Within r2SCAN+rVV10, polar orthorhombic (Pca21) Hf0.5Zr0.5O2 with Zn on 3.12% of the cation sites and compensating vacancies on 1.56% of the O sites ((111) film at -2% biaxial strain, one quasi-random Zr16Hf15ZnO63 cell, uniform polarization reversal with oxygen crossing the cation planes, through Pbcm) (remark: not checked against measurements) is found to have a ΔEsw (switching barrier) of 128.1 meV per formula unit, an E_reversed − E_initial (dopants fixed in place) of 1.2 meV per formula unit, a switched charge density along c divided by two (Ps) of 64.8 μC/cm2 and an out-of-plane spontaneous polarization of 38.7 μC/cm2. Hf0.5Zr0.5O2 (polar orthorhombic, No. 29) doped with Sr and Ta on 3.12% and 6.25% of the cation sites respectively (stress-free, one quasi-random Zr15Hf14Ta2SrO64 cell, lowest unconstrained path found for polarization reversal in 32 formula units) was studied in DFT (r2SCAN) (remark: not checked against measurements), where its ΔEsw (switching barrier) equals 44.4 meV per formula unit.